DFT results

Task: estimate the r2SCAN result for the (0 0 1) surface of bismuth octaborate (Bi2B8O15) (P-1, #2) (outermost layer O, subsurface BiB2O3).
Answer: empty surface states below conduction bottom 0.84 eV and tensile surface stress averaged over directions -0.6 N/m

Task: estimate the r2SCAN result for the (1 0 0) surface of La5Nb2O12 (lanthanum niobium oxide) (C2/m, #12) (outermost layer 2 La, subsurface 4 O) (remark: The ionisation energy lies outside the usual range, so it may be wrong).
Answer: empty surface states below conduction bottom 0.29 eV and tensile surface stress averaged over directions 0.2 N/m

Task: estimate the r2SCAN result for the (100) surface of GaAl4P5 (Imm2) (ending in GaAl4P5 over GaAl4P5).
Answer: empty surface states below conduction bottom 0.43 eV and tensile surface stress averaged over directions 0.6 N/m

Task: estimate the r2SCAN result for cubic inverse perovskite Ca3SiO(1 1 0) (outermost layer a half layer of Ca, subsurface CaSiO) (remark: The ionisation energy lies outside the usual range, so it may be wrong).
Answer: empty surface states below conduction bottom 0.17 eV and tensile surface stress averaged over directions 0.6 N/m